{"formula": "amorphous HfO2 with 6.7 F per nm²", "case": "reaction [C4H9S]* + MoO2Cl2 → Cl* + [C4H9S]MoO2Cl at a full inhibitor layer of butanethiol (bound by BuSH + F* → C4H9S* + HF; 4.2 per nm²), less one molecule per cell,, 1.19 nm² cell", "xc": "r²SCAN+rVV10", "remark": "not checked against measurements; from a constrained structure, not a true saddle; one patch of a glass that a learned potential made; the slab has a lower form; the true top may be higher", "saddle-point energy relative to the isolated reactants [eV]": -0.35, "transition-state energy relative to the adsorbed state [eV]": 0.77}
{"formula": "amorphous SiO2 surface with an OH density of 4.1 nm⁻²", "case": "reaction O-[C3H9Si]* + Al(iBu)3 → O-Al(iBu)2* + [C3H9Si]iBu (Al(iBu)3 = triisobutylaluminium) at a full inhibitor layer of (dimethylamino)trimethylsilane (bound by SiMe3(NMe2) + H* → SiC3H9* + C2H7N; 2.8 per nm²), 1.45 nm² slab cell, gas phase at 10 Pa", "xc": "transition-state theory on HSE06-D3(BJ)//r²SCAN+rVV10", "remark": "not checked against measurements; from a constrained structure, not a true saddle; one patch of a glass that a learned potential made; the slab has a lower form; with estimated vibrations", "log10(net TOF / s⁻¹) at 150 °C, without competing reactions": -24.0, "log10(net TOF / s⁻¹) at 250 °C, without competing reactions": -20.1, "log10(net TOF / s⁻¹) at 350 °C, without competing reactions": -17.5}